Calculations on Bi2Sb2SeTe5 [Imm2] with SevenNet-0 (machine-learned potential) (remark: doubtful: the cell and its end members may not have kept one structure) yield an energy of mixing from Sb4SeTe5 and Bi4SeTe5 in the Imm2 structure of -0.391 meV/atom.